DFT results

crystal & case & functional & remark & C 1s core-level shift with respect to the C atom of gaseous hexafluoroacetylacetone that is bonded to 3 F and C and lies 1.34, 1.34, 1.34 and 1.52 Å from its heavy neighbours [eV] \\
\hline
a-SiO₂ with CH₃ bonded to surface Si at 4.1 groups/nm² & C atom (in C5H2F6O2; bonded to 3 F and C; one of 2 alike) of reacted hexafluoroacetylacetone (enol) (turned into C6H5F6O2 (with CH3 from the slab, on Si)), at a coverage of 0.69/nm² & HSE06 ΔSCF on r2SCAN+rVV10 geometries & not checked against measurements; one small patch, and a learned potential made the glass; other products may be lower & -1.71 \\